Calculated properties

Calculations on TaMo in P21/m, #11 with DFT (r2SCAN) yield a L* of 80, a CIE 1976 a* coordinate of 1, a colour coordinate b* of 1 and a C* value in CIELAB color space of 2.
With r2SCAN+rVV10, we obtain for C14H15ClN2O in P-1, #2 a heat of formation of -0.18 eV/atom.
Calculations on La8Po3O8Se in P4/mmm, #123 with DFT (r2SCAN) yield an average Bader volume per La atom of 20.6 Å^3, an average Bader volume per Po atom of 45.7 Å^3, an average Bader volume per O atom of 13.9 Å^3 and an average Bader volume per Se atom of 38.4 Å^3.
Calculations on Li2Pb3HfS6 in C2/m, #12 with r2SCAN shifted to the HSE06 gap with spin–orbit coupling yield a b-axis refractive index at 589 nm of 3.28, a refractive index along the a axis at 589 nm of 3.29 and a refractive index at 589 nm normal to the ab plane of 3.73.
With r2SCAN+U, we obtain for Sr3Fe2IrO9 in P-3m1, #164 a hole effective mass in the ab plane of 3.8 mₑ.
With DFT (r2SCAN), we obtain for Mo3Mn8Ru in P3m1 an average Bader volume per Mo atom of 16.0 Å^3, an average Bader volume per Mn atom of 11.6 Å^3 and an average Bader volume per Ru atom of 17.8 Å^3.
With DFT (r2SCAN), we obtain for InAl4S7 in Pmn21 an Al–S nearest-neighbor distance of 2.18 Å and an In–S nearest-neighbor distance of 2.60 Å.
With DFT (r2SCAN), we obtain for Yb2Zn3Ge3 in C2/m, #12 an elastic constant C44 of 62.2 GPa, an elastic constant C55 of 48.9 GPa, an elastic constant C66 of 45.0 GPa, an elastic constant C15 of -3.8 GPa, an elastic constant C25 of 7.7 GPa and an elastic constant C35 of -8.7 GPa.
With r2SCAN shifted to the HSE06 gap with spin–orbit coupling, we obtain for CaPb3Br8 in R-3m a long-wavelength index of refraction of 2.15, an electronic dielectric constant of 4.64, a RI at 589 nm of 2.28, a double refraction at long wavelengths of 0.071, an optical anisotropy Δn (589 nm) of 0.091 and an Abbe coefficient of 11.
With r2SCAN+U, we obtain for Na4FePtO6 in C2, #5 a net spin moment of 0.33 μ_B/atom.
With r2SCAN+rVV10, we obtain for Na3Pm2BiSe6 in C2/m, #12 (remark: 4f levels left out) a distance to the convex hull of 1 meV per atom, a mass per unit volume of 5.45 g/cc and a formation energy with SOC of -1.573 eV/atom.
With r2SCAN+U, we obtain for TlNpO3 in P4/mbm, #127 a net spin moment of 0.00 μ_B/atom.